First-principles data

With r²SCAN molecular dynamics, we obtain for the recoil ejection of H from the surface of Ge(100)-(2×1) with 0.5 ML OH and 0.5 ML H, one of each on every dimer, OH on the same side of every dimer in the row (kick along the outward normal to the H atom, which has 1 H-O bond to the surface and is outermost, 1.28 nm² cell at 0 K) (remark: not checked against measurements) a residual outward E_k of escaped H (est., E_recoil = 5.664 eV) of 0.18 eV and a residual outward E_k of escaped H (est., E_recoil = 6.978 eV) of 1.71 eV.